{"formula": "Hf4S3Se3Te2", "sg": "P1", "case": "neutral Se-on-S antisite (site 1 of 3), 24-atom cell, from the pure elements", "xc": "SevenNet-0 (machine-learned potential)", "remark": "doubtful: it includes the strain energy of another functional's geometry", "formation energy [eV]": 0.28}
{"formula": "Al2O3", "sg": "Pbcn", "case": "Pd substituting for Al, 1 in 16", "xc": "HISS", "calculated widest gap near the Fermi level [eV]": 3.488, "calculated gap between filled and empty levels [eV]": 3.488, "net spin moment of the cell [μB]": 1, "largest spin moment on one atom [μB]": 0.626, "observed": "undoped Al2O3 (phase not stated): band gap = 9.0 eV (approximate)"}
{"formula": "BiYO2Se", "sg": "Cmcm", "xc": "SevenNet-l3i5 (machine-learned potential)", "bulk modulus [GPa]": 78}
{"formula": "Cd3Mg3STe5", "sg": "P3m1", "case": "neutral cadmium vacancy (V(Cd)) (next to 3 S and 1 Te), supercell of 48 atoms", "xc": "PBEsol", "remark": "doubtful: the moment doesn't fit the electron count, so bands are partly filled on this k-mesh", "net spin moment of the cell [μB]": 0.600, "largest spin moment on one atom [μB]": 0.101}
{"formula": "Na2SVO4F3", "sg": "P-1", "case": "neutral oxygen vacancy (Vac(O)) (site 4 of 4), supercell of 44 atoms", "xc": "r2SCAN+rVV10", "calculated widest gap near the Fermi level [eV]": 0.879, "calculated gap between filled and empty levels [eV]": 0.807}
{"formula": "Hf6CN5", "sg": "R-3", "case": "substitutional arsenic on the nitrogen site (As(N)) (site 1 of 3), 1 out of 20", "xc": "r²SCAN", "remark": "doubtful", "substitution energy [eV]": 4.73}
{"formula": "GeSi6C", "sg": "Amm2", "case": "Bi substituting for Ge, 1 in 4", "xc": "HSE06", "density of states within about 0.4 eV of the Fermi level [states/eV per atom]": 0.100}
{"formula": "BeZnS2", "sg": "Pmn21", "case": "(010) surface, 14.5 Å film", "xc": "PET-MAD-S 1.6 (machine-learned potential)", "surface energy [J/m2]": 0.60}